DFT results

When orthorhombic Mo₂Ta₃W (Cmmm, no. 65) is calculated with EAM (force field), the modulus of rigidity (Hill average) is 95.80 GPa, the polycrystalline Young's modulus (Hill) is 252.7 GPa, the VRH Poisson's ratio is 0.319, the polycrystalline longitudinal sound velocity is 4.869 km/s, the aggregate shear-wave velocity VS is 2.510 km/s and the Debye temperature from elastic constants is 327.2 K.
We ran r2SCAN+rVV10 on a neutral S-site vacancy (next to 2 Re and 1 V) in orthorhombic MoReS₈V₂ (Pmm2, no. 25) (24-atom simulation cell, with respect to the elemental phases) and found that its defect formation enthalpy ΔHf is 3.2 eV.
When a B-on-N substitution (site 3 of 5) in trigonal C₃Mo₄N₅Ti₄ (P3m1, no. 156) (20% B-doped) is calculated with r2SCAN, the lattice parameter a is 2.956 Å, the length of lattice vector c is 21.91 Å, the average distance from the dopant site to its 6 nearest neighbors is 2.243 Å and the lattice volume change on a per-atom basis is 2.557 %.
We ran r2SCAN+D3(BJ)-ATM+SOC on La8As4PSe3 (R-3m) and found that its D(E) averaged from about 0.4 eV below to about 0.4 eV above EF is 0.347 states/eV per atom.
We ran PET-OMat-S (machine-learned potential) on tetragonal AuRbS₂ (P4/mbm, no. 127) and found that its formation enthalpy is -0.6 eV/atom.
When a neutral Mg-site vacancy in rhombohedral HfIn₂MgO₆ (R3, no. 146) (40-atom simulation cell) is calculated with HISS, the computed largest spacing between adjacent energy levels near the Fermi level is 3.277 eV, the computed occupied-unoccupied gap is 0.273 eV, the net magnetic moment of the simulation cell (spin only) is 2 μ_B and the maximum atom-resolved spin moment is 0.436 μ_B.
We ran LDA on monoclinic S₃Se₅TaW₃ (Pm, no. 6) and found that its D(E) averaged from about 0.4 eV below to about 0.4 eV above EF is 0.291 states/eV per atom.
When a (100)-oriented surface of tetragonal BaCaPt (P4/nmm, no. 129) (4.7 Å thick) is calculated with optPBE-vdW (remark: doubtful: it includes the strain energy of another functional's geometry), the surface energy σ is 0.4 J m-2.